compound	space group	case	functional	calculated E_gap [eV]
Pb4V2O4(Se2O5)(SeO3)4	Fdd2	on the r2SCAN structure	r2SCAN0	4.50